DFT results

Q: What does PET-OMat-S (machine-learned potential) give for HfMoNi2Si8 (P2/m) (remark: doubtful: the cell and its end members may not have kept one structure)?
A: The formation energy referenced to the R-3m phases of HfNiSi4 and MoNiSi4 is 6.432 meV atom⁻¹.